Simulation summary

Calculations on F4 In1 K1 Rb2 (space group Pm, No. 6) with PET-MAD-S 1.6 (machine-learned potential) (remark: without LO-TO splitting) yield a maximum zone-center phonon frequency (no LO-TO splitting) of 305 1/cm.
With DFT-HSE06, we obtain for Cu2 La1 Mg1 (space group Fm-3m, No. 225) (remark: without LO-TO splitting) a maximum zone-center phonon frequency (no LO-TO splitting) of 194 1/cm.
Calculations on B1 Ga1 In4 P6 (space group C222, No. 21) with PET-OMat-S (machine-learned potential) (remark: without LO-TO splitting) yield a maximum zone-center phonon frequency (no LO-TO splitting) of 536 1/cm.
Calculations on Al5 As2 P2 Sb1 (space group Imm2, No. 44) with DFT-PBEsol (remark: without LO-TO splitting) yield a maximum zone-center phonon frequency (no LO-TO splitting) of 420 1/cm.
Calculations on Ir1 La2 Te1 (space group R-3m, No. 166) with DFT-r2SCAN (remark: without LO-TO splitting) yield a maximum zone-center phonon frequency (no LO-TO splitting) of 151 1/cm.
With DFT (LDA), we obtain for Si5Ge (space group P3m1) (remark: without LO-TO splitting) a maximum zone-center phonon frequency (no LO-TO splitting) of 508 1/cm.
With PET-OMAD-S (machine-learned potential), we obtain for Cu1 F1 Se1 Sr1 (space group P4/nmm, No. 129) (remark: without LO-TO splitting) a maximum zone-center phonon frequency (no LO-TO splitting) of 296 1/cm.
Calculations on Al1 In1 N4 Sc2 (space group P3m1, No. 156) (same cell size and shape as Sc2GaAlN4) with DFT-r2SCAN (remark: without LO-TO splitting) yield a maximum zone-center phonon frequency (no LO-TO splitting) of 818 1/cm.
With DFT (LDA), we obtain for RbMgBi (space group P4/nmm) (-0.75% biaxial strain in the (110) plane) (remark: without LO-TO splitting) a maximum zone-center phonon frequency (no LO-TO splitting) of 249 1/cm.
Calculations on Na2 O4 Rb1 Sb1 (space group I-42m, No. 121) (+3% (001) biaxial strain, out-of-plane dimension fixed) with DFT-r2SCAN (remark: without LO-TO splitting) yield a maximum zone-center phonon frequency (no LO-TO splitting) of 702 1/cm.
With MACE-MPA-0 (machine-learned potential), we obtain for Ti3ReNi2 (space group P4/mmm) (-3% uniaxial strain along [100]) (remark: without LO-TO splitting) a maximum zone-center phonon frequency (no LO-TO splitting) of 274 1/cm.
Calculations on La3 O1 Zn1 (space group Pm-3m, No. 221) (same cell size and shape as MgLa3O) with vdW-DF2 (remark: without LO-TO splitting) yield a maximum zone-center phonon frequency (no LO-TO splitting) of 292 1/cm.